DFT results

Formula; Symmetry; System; Functional; Remark; Result
TiV₄Pt₅; P4/mmm; -; optB88-vdW; -; DOS within ~0.2 eV of EF 0.778 states/eV per atom
Hf₃TiVN₅; R3m; neutral vanadium antisite on the titanium site, 40-atom supercell, referenced to the pure elements; PBEsol; doubtful: the cells may differ in a second way, such as a distortion that only some of them made, so their differences needn't come from the stated change; E_f 1.41 eV
Sr₂Ag₂In; C2/c; (100) slab, 10.2-Å-thick slab; r²SCAN; -; "average nearest-neighbor distance ⟨dNN⟩ 2.982 Å; film thickness (nucleus to nucleus) 8.381 Å; min. internuclear distance 2.821 Å"
In₇P₄Sb₃; P1; In_P⁰ (site 3 of 4), 28-atom supercell, referenced to the pure elements; r²SCAN; -; E_f 2.02 eV